Q: What does PBE+U give for CrAl3O6 (R3, rhombohedral)?
A: The atomic volume is 9.1 Å³ per atom.

Q: What does GGA-PBE give for TaNbC2 (R-3m, rhombohedral) (+2% [11-20] uniaxial strain)?
A: The atomic volume is 11.3 Å³ per atom.